Calculated properties

We ran r2SCAN meta-GGA on Mg2Nb2C (space group P-3m1) and found that its B_0 is 98 GPa.
When InSnI3 (space group Pnma) is calculated with r2SCAN meta-GGA, the crystal density is 4.98 g/cc, the decomposition energy (negative if stable) is 16 meV/atom and the cohesive energy is 2.41 eV per atom.
When a neutral vacant In site in L21 LaAg2In is calculated with r2SCAN meta-GGA, the change in net magnetic moment per vacancy is 0.00 Bohr magnetons.
We ran HSEsol on LiCuCdGeS4 (space group I-4) and found that its net magnetic moment μ is 0.0 μ_B/atom.
We ran r2SCAN meta-GGA on Ti4GeSi3 (space group P21/m) and found that its G is 99 GPa and its modulus of elasticity is 243 GPa.
We ran DFT (PBEsol) on Hf2ZrC2N (space group P4/nmm) and found that its G is 191 GPa and its modulus of elasticity is 459 GPa.
When ordered InSe0.5S0.5 (space group P3m1) is calculated with HSE06 hybrid DFT, the calculated minimum direct band gap is 2.02 eV.
We ran r2SCAN meta-GGA on the (0001) surface plane of HfHgB (space group P-3m1) and found that its electron work function is 4.7 eV.
When Ni3Ge2 (space group Pmma) is calculated with DFT (PBEsol), the cell volume per atom is 12 Å³/atom.
We ran r2SCAN meta-GGA on the (110) surface of Ta2O5 (space group C2/m) and found that its ionization energy is 6.8 eV.
We ran r2SCAN meta-GGA on the (111) surface of K3LuF6 (space group Ia-3) and found that its ionization energy is 6.8 eV.
When Ag on Cd's site in Mg4CdS5 (space group I-4) is calculated with the study of a defect (r2SCAN+rVV10, against HSE06's band edges, with one trapped carrier's self-interaction removed), the defect formation energy E_f (E_F at midgap, most favorable chemical potentials) is 0.55 eV.
We ran r2SCAN meta-GGA on the (133) surface of Zr3AlGe2Si3 (space group Cmcm) and found that its electron work function is 4.2 eV.
We ran r2SCAN+U on TiGeVO6 (space group P42nm) and found that its B_0 is 232 GPa.
When MgTa2B6 (space group R-3m) is calculated with r2SCAN meta-GGA, the net magnetic moment μ is 0.0 μ_B/atom.
When Ca6HfO8 (space group Fm-3m) (ion: He, by: interstitial, directions: 1) is calculated with HSE06 (on a learned potential's structures, which DFT didn't relax again where its forces were small, with any size correction from that potential's own relaxations, and in HSE06's lattice), the helium interstitial migration energy along the most favorable pathway (HSE06) is 2.32 eV.
When the (01-12) surface plane of Pt8Cu3Ag5 (space group R-3m) is calculated with RPBE, the ΔE_O (RPBE) is 1.13 eV, the RPBE E_ad(OH) is 0.50 eV and the E_ads(O) − E_ads(OH) (RPBE) is 0.63 eV.
When Ca3Mg2As2Te2 (space group R-3m) is calculated with HSE06 hybrid DFT, the calculated energy gap is 2.0 eV.
We ran r2SCAN+rVV10 on MgInAsTe (space group P-3m1) and found that its crystal density is 5.28 g/cc, its decomposition energy (negative if stable) is 176 meV/atom, its cohesive energy is 3.03 eV per atom and its density of states at the Fermi energy is 0.24 per eV per atom.
We ran HSE06 hybrid DFT on ScOI (space group P63/m) and found that its calculated minimum direct band gap is 3.70 eV and its crystal density is 3.63 g/cc.
We ran r2SCAN+rVV10 on In7AlAs8 (space group C2) and found that its cell volume per atom is 27 Å³/atom.
When LiTl5Ag4S10 (space group Pc) is calculated with r2SCAN+rVV10, the formation energy is -0.3 eV per atom.
We ran r2SCAN meta-GGA on the (11-24) surface plane of InSiAsO6 (space group P-31c) and found that its surface energy per unit area is 1.5 J/m2.
When Ag8Mn7ThF48 (space group P-1) is calculated with HSE06 hybrid DFT, the cell volume per atom is 14 Å³/atom.